Simulation summary

Calculations on the band of the O-H stretch of hydrogen-bonded OH bonded to Si (the lower in wavenumber of 2 such; one mode per cell) at the reacting site after the step Hf-O-H* + InMe3 → Hf-O-InMe2* + CH4 (earlier: HfCl4 binds at O-H and loses Cl as HCl, then H2O replaces the grafted group's Cl with OH, releasing HCl (three times)) on α-cristobalite SiO2(101) with a single-silanol density of 4.9 nm⁻² (lateral cell size 1.6 nm²) with DFT-PBEsol (remark: the product may have lower forms) yield an average length of the bonds undergoing the stretching vibration of 1.022 Å.